{"formula": "Ba3SrI4Br4", "sg": "Pm", "xc": "r²SCAN", "Ba–neighbour distance averaged over the 9 closest atoms [angstrom]": 3.516, "Sr–neighbour distance averaged over the 9 closest atoms [angstrom]": 3.452}